Calculated properties

We ran r²SCAN on substitutional Mn on the Ru site of the Σ9(221)[1-10] symmetric tilt grain boundary in CsCl-type RuAl (3.75 solutes per nm² of boundary) and found that its minimum Mn–Al separation is 2.61 Å, its minimum Mn–Ru separation is 2.78 Å, its net atomic charge of the Mn solute from Bader analysis is 0.27 e, its grain boundary expansion relative to the clean boundary, measured along the boundary normal is 0.04 Å and its local magnetic moment on the Mn solute is 3.51 μ_B.